{"formula": "AlCr3VS8", "sg": "R3m", "xc": "r²SCAN", "occupied S 3p band centre relative to the VBM [eV]": -3.17}
{"formula": "thallium calcium manganese bromide (TlCaMnBr5)", "sg": "C2/c", "xc": "r²SCAN+U+rVV10", "occupied Br 4p band centre relative to the VBM [eV]": -1.45}
{"formula": "CsPaBr6", "sg": "R-3m", "xc": "r²SCAN+rVV10", "occupied Br 4p band centre relative to the VBM [eV]": -1.42}
{"formula": "rubidium platinum protactinium selenide (RbPtPaSe3)", "sg": "Cmcm", "xc": "r²SCAN+rVV10", "occupied Pa 5f band centre relative to the VBM [eV]": -1.70, "Se 4p PDOS per atom integrated over occupied states": 4.4, "occupied Se 4p band centre relative to the VBM [eV]": -3.54}
{"formula": "Cs3PbCd2Cl9", "sg": "P-3m1", "xc": "r²SCAN+rVV10", "occupied Cd 4d band centre relative to the VBM [eV]": -7.42, "Cl 3p PDOS per atom integrated over occupied states": 5.7, "occupied Cl 3p band centre relative to the VBM [eV]": -2.03}
{"formula": "Cs2LiTlCl6", "sg": "Fm-3m", "xc": "r²SCAN+rVV10", "occupied Cl 3p band centre relative to the VBM [eV]": -1.02}
{"formula": "Cs2NbI4Br2", "sg": "I4/mmm", "xc": "r²SCAN+rVV10", "occupied Br 4p band centre relative to the VBM [eV]": -3.20}
{"formula": "In5I4Cl", "sg": "I4", "xc": "r²SCAN+rVV10", "occupied Cl 3p band centre relative to the VBM [eV]": -3.22}
{"formula": "rubidium sodium thallium chloride (RbNaTl2Cl4)", "sg": "P2/m", "xc": "r²SCAN+rVV10", "occupied Cl 3p band centre relative to the VBM [eV]": -1.81}
{"formula": "ScSb3Te6", "sg": "R-3m", "xc": "r²SCAN+rVV10", "occupied Te 5s band centre relative to the VBM [eV]": -10.97, "Te 5p PDOS per atom integrated over occupied states": 4.4, "occupied Te 5p band centre relative to the VBM [eV]": -2.46}
{"formula": "Rb4Pu3SbTe8", "sg": "R-3m", "xc": "r²SCAN+rVV10", "occupied Sb 5s band centre relative to the VBM [eV]": -8.41, "Sb 5p PDOS per atom integrated over occupied states": 2.5, "Te 5s PDOS per atom integrated over occupied states": 1.7, "occupied Te 5s band centre relative to the VBM [eV]": -10.27, "Te 5p PDOS per atom integrated over occupied states": 4.6, "occupied Te 5p band centre relative to the VBM [eV]": -1.79}
{"formula": "CsK2BSe3", "sg": "Pmmn", "xc": "r²SCAN+rVV10", "occupied Se 4p band centre relative to the VBM [eV]": -1.71}
{"formula": "La4Se5S", "sg": "Immm", "xc": "r²SCAN+rVV10", "occupied S 3p band centre relative to the VBM [eV]": -2.29}
{"formula": "thallium dysprosium thulium sulfide (Tl4Dy3TmS8)", "sg": "R-3m", "xc": "r²SCAN+rVV10", "occupied S 3p band centre relative to the VBM [eV]": -2.65}
{"formula": "KCdPuBr6", "sg": "P-31c", "xc": "r²SCAN+U", "occupied Pu 5f band centre relative to the VBM [eV]": -0.58, "Br 4p PDOS per atom integrated over occupied states": 5.5, "occupied Br 4p band centre relative to the VBM [eV]": -1.95}
{"formula": "CsPbIBr2", "sg": "P4/mbm", "xc": "r²SCAN+rVV10", "occupied I 5p band centre relative to the VBM [eV]": -1.91, "Br 4p PDOS per atom integrated over occupied states": 5.5, "occupied Br 4p band centre relative to the VBM [eV]": -2.19}
{"formula": "Ba2MnTiS6", "sg": "R-3m", "xc": "r²SCAN", "occupied S 3p band centre relative to the VBM [eV]": -2.70}
{"formula": "strontium bismuth copper telluride (SrBiCuTe3)", "sg": "P21/m", "xc": "r²SCAN+rVV10", "occupied Te 5s band centre relative to the VBM [eV]": -11.24, "Te 5p PDOS per atom integrated over occupied states": 4.8, "occupied Te 5p band centre relative to the VBM [eV]": -2.79}
{"formula": "rubidium manganese plutonium selenide (RbMnPuSe3)", "sg": "P21/m", "xc": "r²SCAN+rVV10", "occupied Pu 5f band centre relative to the VBM [eV]": -0.79, "Se 4p PDOS per atom integrated over occupied states": 4.8, "occupied Se 4p band centre relative to the VBM [eV]": -2.73}
{"formula": "Rb3SbSe3", "sg": "P213", "xc": "r²SCAN+rVV10", "occupied Se 4p band centre relative to the VBM [eV]": -1.08}
{"formula": "Rb-Pa-Bi compound RbPaBi2", "sg": "R-3m", "xc": "r²SCAN+rVV10", "occupied Bi 6s band centre relative to the VBM [eV]": -9.71, "Bi 6p PDOS per atom integrated over occupied states": 3.6, "occupied Bi 6p band centre relative to the VBM [eV]": -1.19}
{"formula": "LiPbBrCl2", "sg": "Cmcm", "xc": "r²SCAN+rVV10", "occupied Cl 3p band centre relative to the VBM [eV]": -1.90}
{"formula": "Tl2SeS", "sg": "Fmmm", "xc": "r²SCAN+rVV10", "occupied S 3p band centre relative to the VBM [eV]": -2.51}
{"formula": "Na2CdGeS4", "sg": "I-4", "xc": "r²SCAN+rVV10", "occupied S 3p band centre relative to the VBM [eV]": -1.62}
{"formula": "cesium plutonium chloride (Cs2PuCl6)", "sg": "P-3m1", "xc": "r²SCAN+U", "occupied Cl 3p band centre relative to the VBM [eV]": -1.38}
{"formula": "zinc indium gallium bromide (ZnInGaBr4)", "sg": "P21/m", "xc": "r²SCAN+rVV10", "occupied Ga 4s band centre relative to the VBM [eV]": -3.14, "Ga 4p PDOS per atom integrated over occupied states": 0.9, "Br 4p PDOS per atom integrated over occupied states": 5.5, "occupied Br 4p band centre relative to the VBM [eV]": -2.33}
{"formula": "Ag2HgSnTe2S2", "sg": "C2", "xc": "r²SCAN+rVV10", "occupied S 3p band centre relative to the VBM [eV]": -3.30}
{"formula": "cesium lithium plutonium bromide (CsLiPuBr6)", "sg": "P-31c", "xc": "r²SCAN+U", "occupied Br 4p band centre relative to the VBM [eV]": -1.00}
{"formula": "cesium protactinium antimonide (CsPaSb2)", "sg": "R-3m", "xc": "r²SCAN+rVV10", "occupied Sb 5s band centre relative to the VBM [eV]": -7.97, "Sb 5p PDOS per atom integrated over occupied states": 3.7, "occupied Sb 5p band centre relative to the VBM [eV]": -1.18}
{"formula": "potassium thallium vanadium selenide (K2TlVSe4)", "sg": "I-42m", "xc": "r²SCAN+rVV10", "occupied V 3d band centre relative to the VBM [eV]": -1.75, "Se 4p PDOS per atom integrated over occupied states": 4.7, "occupied Se 4p band centre relative to the VBM [eV]": -1.54}
{"formula": "ThTe2I2", "sg": "C2/m", "xc": "r²SCAN+rVV10", "occupied Te 5p band centre relative to the VBM [eV]": -1.97, "I 5p PDOS per atom integrated over occupied states": 5.2, "occupied I 5p band centre relative to the VBM [eV]": -2.40}
{"formula": "potassium aluminum telluride (KAlTe2)", "sg": "C2/c", "xc": "r²SCAN+rVV10", "occupied Te 5p band centre relative to the VBM [eV]": -1.66}